Calculated properties

GFN1-xTB (tight binding) run on In7P5As2 in Imm2, Imm2 order with 48% unlike pairs finished: energy relative to the Imm2 ordering with 29% unlike pairs = -4.948 meV atom⁻¹
GFN1-xTB (tight binding) run on Ge7 Si5 Sn2 in Imm2, Imm2 ordered phase, 43% dissimilar pairs finished: energy relative to the Imm2 ordering with 29% unlike pairs = -11.98 meV atom⁻¹